With hybrid DFT (HSE06), we obtain for rock-salt hafnium carbide in Fm-3m (uniaxial strain ε = +1.5% along [110]) a calculated band gap of 0.0 eV. With hybrid DFT (HSE06), we obtain for Cd₂Cs₂Po₂S in C2/m a calculated band gap of 1.7 eV. Calculations on Ga₃InPSb₃ in P3m1 (uniaxial strain ε = +1% along [0001]) with DFT (PBEsol) yield a calculated band gap of 0.0 eV. With B1WC, we obtain for Bi₆O₁₂W in R-3 (under +3% shear between [1-100] and [11-20]) a calculated band gap of 3.4 eV.